## single H2O inserted as an intact molecule or an OH pair into an a-InGaZnO₄ model cooled at 270 K/ps, at a site beside a void where it rests at charge 0 as two hydroxyls, with O bonded to Ga at 1.91 Å, In at 2.22 Å, Zn at 2.35 Å, and O bonded to Zn at 2.00 Å, Zn at 2.06 Å, In at 2.25 Å
hybrid DFT (HSE06) results
remark: a learned potential made the glass; not checked against measurements, and a related check on crystals missed; one site in one model; includes a lasting rearrangement of the glass
energy of the dissociated state (two OH groups) relative to the molecular state: -1.05 eV